Task: estimate the PBEsol result for the CoAl3(111) surface in Pm-3m, #221 (6.5-Å-thick slab).
Answer: mean density of states in a window of roughly ±0.2 eV centred on E_F 0.660 states/eV per atom

Q: What does r²SCAN+rVV10 give for the fluorite-type cobalt disilicide(111) surface in Fm-3m, #225 (18.4-Å-thick slab)?
A: The mean density of states in a window of roughly ±0.2 eV centred on E_F is 0.457 states/eV per atom.

Task: estimate the PBEsol result for bismuth arsenide in C2/m, #12 (remark: doubtful).
Answer: mean density of states in a window of roughly ±0.2 eV centred on E_F 0.096 states/eV per atom

Q: What does PBE give for a (110) film of Li (about 7 Å thick, with Ag for the outermost Li)?
A: The mean density of states in a window of roughly ±0.2 eV centred on E_F is 0.334 states/eV per atom.

Q: What does optB88-vdW give for 1T-tantalum disulfide?
A: The mean density of states in a window of roughly ±0.2 eV centred on E_F is 0.518 states/eV per atom and the average Fermi velocity is 5.141 10⁵ m/s.

Q: What does vdW-DF-cx give for the B2 NiMn(110) surface (6.2-Å-thick slab)?
A: The mean density of states in a window of roughly ±0.2 eV centred on E_F is 0.798 states/eV per atom, the degree of spin polarisation around E_F is -11.46 % and the maximum spin magnetic moment on a single atom is 3.740 μ_B.

Q: What does r²SCAN+D3(BJ)+SOC give for a two-dimensional crystal of zirconium ditelluride in P-3m1, #164 (2 monolayers)?
A: The mean density of states in a window of roughly ±0.2 eV centred on E_F is 0.279 states/eV per atom.

Q: What does PBE give for the cobalt monoboride(001) surface in Pnma, #62 (7.8-Å-thick slab)?
A: The mean density of states in a window of roughly ±0.2 eV centred on E_F is 0.730 states/eV per atom.

Q: What does r2SCAN give for the (100) surface of NiZnAl4 in I422 (9.1 Å film)?
A: The mean density of states in a window of roughly ±0.2 eV centred on E_F is 0.385 states/eV per atom.

Q: What does RPBE give for the VPtNi(010) surface in Imm2, #44 (5.5-Å-thick slab)?
A: The mean density of states in a window of roughly ±0.2 eV centred on E_F is 1.682 states/eV per atom.

Task: estimate the PBE result for the (11-20) surface of CSi3 in R3m (8.2 Å film).
Answer: mean density of states in a window of roughly ±0.2 eV centred on E_F 0.285 states/eV per atom

Q: What does PW91 give for the C11b tungsten disilicide(001) surface (3.9-Å-thick slab)?
A: The mean density of states in a window of roughly ±0.2 eV centred on E_F is 1.090 states/eV per atom.

Q: What does PBEsol give for the rhombohedral antimony(11-20) surface (10.8-Å-thick slab) (remark: doubtful)?
A: The mean density of states in a window of roughly ±0.2 eV centred on E_F is 0.140 states/eV per atom.

Q: What does PBEsol give for the (100) surface of TaMnGe4 in C2/m (16.5 Å film)?
A: The mean density of states in a window of roughly ±0.2 eV centred on E_F is 0.477 states/eV per atom, the degree of spin polarisation around E_F is 4.09 % and the maximum spin magnetic moment on a single atom is 1.847 μ_B.

Q: What does PBEsol give for the CoNiGeSi(010) surface in P2_1/m, #11 (8.1-Å-thick slab)?
A: The mean density of states in a window of roughly ±0.2 eV centred on E_F is 0.574 states/eV per atom.

Q: What does PBE give for the cobalt digermanide(10-10) surface in P-3m1, #164 (13.1-Å-thick slab)?
A: The mean density of states in a window of roughly ±0.2 eV centred on E_F is 0.610 states/eV per atom.

Task: estimate the optB86b-vdW result for a two-dimensional crystal of NbWS4 in Cm, #8 (2 monolayers).
Answer: mean density of states in a window of roughly ±0.2 eV centred on E_F 0.494 states/eV per atom

Q: What does PBEsol give for TaNbRu2 in P4/mmm, #123?
A: The mean density of states in a window of roughly ±0.2 eV centred on E_F is 0.874 states/eV per atom.

Task: estimate the PBEsol result for Fe5Co2 in C2/m, #12 (remark: doubtful).
Answer: mean density of states in a window of roughly ±0.2 eV centred on E_F 0.753 states/eV per atom and degree of spin polarisation around E_F -29.77 %

Q: What does PBE give for the RuCuAl2(110) surface in P4/mmm, #123 (6.4-Å-thick slab)?
A: The mean density of states in a window of roughly ±0.2 eV centred on E_F is 0.440 states/eV per atom.

Q: What does PBEsol give for ZrCuSi2 in P4/nmm, #129?
A: The mean density of states in a window of roughly ±0.2 eV centred on E_F is 0.406 states/eV per atom.

Q: What does PBE give for the indium(10-11) surface in R-3m, #166 (11.5-Å-thick slab) (remark: doubtful)?
A: The mean density of states in a window of roughly ±0.2 eV centred on E_F is 0.623 states/eV per atom.

Q: What does LDA give for TiPdAlAs in Pmn2_1, #31?
A: The mean density of states in a window of roughly ±0.2 eV centred on E_F is 0.648 states/eV per atom.

Task: estimate the PBEsol result for the Fe6AlAsN2(100) surface in I-42m, #121 (5.2-Å-thick slab).
Answer: mean density of states in a window of roughly ±0.2 eV centred on E_F 0.995 states/eV per atom, degree of spin polarisation around E_F -57.75 % and maximum spin magnetic moment on a single atom 2.136 μ_B